{"formula": "C14 Laves phase TiFe2", "case": "(10-10) facet, Ti2Fe-terminated, with 2 Fe beneath", "xc": "r2SCAN", "on-site magnetic moment μ of the outermost Fe atoms [μB]": 3.04, "on-site magnetic moment μ of the outermost Ti atoms [μB]": 1.35}
{"formula": "MgV4O10·4H2O", "sg": "P-1, no. 2", "case": "(101) facet, OH-terminated, with H beneath", "xc": "r2SCAN+U", "on-site magnetic moment μ of the outermost V atoms [μB]": 0.66}
{"formula": "Ca2CoSi2O7", "sg": "P-42_1m, no. 113", "case": "(110) facet, terminated by a half-occupied layer of Co, with 2 O beneath", "xc": "r2SCAN+U", "on-site magnetic moment μ of the outermost Co atoms [μB]": 2.54}
{"formula": "orthorhombic dichromium boride", "case": "(111) facet, Cr-terminated, with 2 Cr beneath", "xc": "r2SCAN", "on-site magnetic moment μ of the outermost Cr atoms [μB]": 3.01}